DFT (PBE) gives Ga4Al3Zn (Cm) an average bond length from Al to its 7 closest atoms of 2.717 Å and an average bond length from Zn to its 7 closest atoms of 2.671 Å.